Computed values

SbBN2 [Pmmn, orthorhombic] | DFT-LDA | calculated band gap: 0.00 eV
BaPbHf2O6 [Pmm2] | HSE06@PBE | calculated band gap: 4.97 eV